r²SCAN gives Nb$_2$Cd$_3$Sb$_2$P$_2$ (#35) a mean separation ⟨d⟩ between antimony and its 5 closest neighbors of 2.815 Å.